## SnPd4Te5Se5 (P3m1, No. 156), -1.5% uniaxial strain along [1-100]
rev-vdW-DF2 results
density of states N(E) averaged over approximately EF ± 0.4 eV: 0.498 states/eV per atom
strain energy Es: 1.055 meV atom⁻¹
uniaxial stress (tension positive): -0.835 GPa

## TaNb5P6 (Imm2)
optB88-vdW results
density of states N(E) averaged over approximately EF ± 0.4 eV: 0.264 states/eV per atom

## Bi3Fe3S8 (R-3m, No. 166)
GGA-PBEsol results
density of states N(E) averaged over approximately EF ± 0.4 eV: 0.686 states/eV per atom
spin polarisation of the electronic states near the Fermi level: -63.68 %
largest single-site spin moment (m_max): 3.476 Bohr magnetons

## RuIrO4 (P-421m, No. 113)
BLYP results
density of states N(E) averaged over approximately EF ± 0.4 eV: 0.484 states/eV per atom

## Nb3Al3C5 (P63/mmc), on the lattice of Hf3Al3C5
GGA-PBEsol results
density of states N(E) averaged over approximately EF ± 0.4 eV: 0.331 states/eV per atom

## Zr4Ti2NbMoSi8 (Cm, No. 8), -2.4% uniaxial strain along [010], other dimensions held
GGA-PBE results
density of states N(E) averaged over approximately EF ± 0.4 eV: 0.474 states/eV per atom
strain energy Es: 7.952 meV atom⁻¹
uniaxial stress (tension positive): -6.492 GPa

## TiSn3S8 (Cmmm, No. 65), at 1.5 GPa
optB88-vdW results
density of states N(E) averaged over approximately EF ± 0.4 eV: 0.436 states/eV per atom

## MnFe5Se6 (P-3m1, No. 164), -1.2% biaxial strain in the (0001) plane
LDA results
density of states N(E) averaged over approximately EF ± 0.4 eV: 1.022 states/eV per atom
spin polarisation of the electronic states near the Fermi level: -2.58 %
largest single-site spin moment (m_max): 2.340 Bohr magnetons
average in-plane stress (σxx + σyy)/2 (tensile > 0): -3.105 GPa

## TiMoN2 (Cc, No. 9), +0.75% biaxial strain in the (100) plane
optB88-vdW results
density of states N(E) averaged over approximately EF ± 0.4 eV: 0.400 states/eV per atom

## Hf8C5 (R-3m, No. 166), -1% biaxial strain in the (0001) plane
r²SCAN results
density of states N(E) averaged over approximately EF ± 0.4 eV: 0.379 states/eV per atom
strain energy Es: 4.202 meV atom⁻¹
average in-plane stress (σxx + σyy)/2 (tensile > 0): -4.436 GPa

## Ru2IrNiSi8 (P2/m)
SCAN results
density of states N(E) averaged over approximately EF ± 0.4 eV: 0.401 states/eV per atom

## HfNbTi2O8 (Cmmm)
optB88-vdW results
density of states N(E) averaged over approximately EF ± 0.4 eV: 0.485 states/eV per atom
spin polarisation of the electronic states near the Fermi level: 30.16 %
largest single-site spin moment (m_max): 0.274 Bohr magnetons

## Mo3ReS5Se3 (Pm), +1.5% biaxial strain in the (001) plane
GFN1-xTB (tight binding) results
remark: doubtful: it relaxed to a cell whose proportions differ from the given one's by over 8%
density of states N(E) averaged over approximately EF ± 0.4 eV: 0.285 states/eV per atom
strain energy Es: 3.644 meV atom⁻¹
average in-plane stress (σxx + σyy)/2 (tensile > 0): 2.103 GPa

## Ti3W3Al2C4 (P-3m1, No. 164)
r2SCAN+SOC results
density of states N(E) averaged over approximately EF ± 0.4 eV: 0.327 states/eV per atom

## TiPtSi (Pnma, No. 62), on the lattice of TiCoSi
GGA-PBEsol results
density of states N(E) averaged over approximately EF ± 0.4 eV: 0.360 states/eV per atom

## Ag3Bi2AsSe6 (P-3m1, No. 164), on the lattice of Ag3Bi2SbSe6
GGA-PBE results
remark: doubtful
density of states N(E) averaged over approximately EF ± 0.4 eV: 0.099 states/eV per atom